{"compound": "Be0.5Mn0.5Se", "space_group": "F-43m", "system": "random alloy", "method": "r²SCAN", "volume [A^3/atom]": 20.9}
{"compound": "HfZrO4", "space_group": "Pc", "system": "Ga on Hf's site next to Y on Hf's site, an ordered alloy", "method": "PBE0", "remark": "the host may rearrange around Ga_Hf–Y_Hf(+2); the host may rearrange around Ga_Hf(+1); the host may rearrange around Y_Hf(+1)", "complex binding energy (Ga_Hf⁺¹ + Y_Hf⁺¹ ⇌ (Ga_Hf–Y_Hf)⁺², isolated defects minus complex) [eV]": 0.96}
{"compound": "trigonal Cd2GeCl6", "space_group": "P-31m", "method": "HSE06", "computed single-layer band gap [eV]": 4.63}
{"compound": "monoclinic YP5O14", "space_group": "C2/c", "system": "hydrogen interstitial, growth conditions giving the lowest defect formation energy", "method": "r2SCAN with HSE06 band edges", "ΔHf (EF = E_VBM + Eg/2) [eV]": 1.56}